Computed values

Task: estimate the ωB97X result for orthorhombic Zn5CdGeO8 [Immm].
Answer: calculated Eg (direct) 7.205 eV and median energy of optical transitions 15.91 eV

Q: What does r2SCAN+D3(BJ) give for Al2P4N3As3 [Amm2] (remark: doubtful: a label or description may not fit the structure that was computed)?
A: The average first-shell bond length around the P site is 2.036 Å.